DFT results

| Crystal | Space group | System | Method | Remark | Ionisation energy [eV] |
|---|---|---|---|---|---|
| WSSe | Pm, #6 | 2D form, 4 layers | r2SCAN+D3(BJ) | doubtful | 5.19 |
| Zn2WO4(001) | C2/c, #15 | 8.7 Å film | DFT-HSE06 | doubtful: the cells may differ in a second way, such as a distortion that only some of them made, so their differences needn't come from the stated change | 5.56 |
| CdHg2SSe2 | Cmc21 | (100) surface, 6.4 Å film | vdW-DF2 | - | 6.10 |
| ordered In0.5Ga0.5Sb(010) | Pmc2_1, #26 | 7.7 Å film | DFT-r2SCAN | - | 4.69 |
| SrCa2N2(11-20) | P-3m1, #164 | 7.9 Å film | PBEsol+D3 | - | 1.84 |
| CaAuBiSe3(001) | P2_1/m, #11 | 9.5 Å film | DFT-r2SCAN | - | 5.38 |
| cubic HgF2(110) | - | 21.5 Å film | BEEF-vdW | - | 7.67 |
| ordered Cs0.2Rb0.8F(100) | C2/m, #12 | 11.6 Å film | DFT-HSE06 | - | 6.47 |